Hf$_2$O$_8$SiZr in Cmmm, on the lattice of Hf2ZrTiO8; HSEsol; theoretical smallest direct gap 4.034 eV